| crystal | space group | functional | E_mix (ref. MgAl₂O₄ and MgGa₂O₄, both Fd3̄m) [meV atom⁻¹] |
|---|---|---|---|
| MgAlGaO₄ | Imma | BEEF-vdW | 8.103 |